First-principles data

rev-vdW-DF2 run on NbSeTe, two-dimensional structure (remark: doubtful) finished: WF = 5.23 eV
TASK run on SnZnS2, sheet, two layers, turned 180°, S over a hollow (remark: doubtful) finished: WF = 2.54 eV